cubic boron nitride, (110) slab, 6.4-Å-thick slab
functional: DFT (PBE)
E_vac − E_CBM: 4.29 eV
experiment: BN (cubic, F-43m): electron affinity = -0.3 eV

BeCdHgSe3 (P3m1, trigonal), (11-20) slab, 6.1-Å-thick slab
functional: hybrid DFT (HSE06)
E_vac − E_CBM: 3.93 eV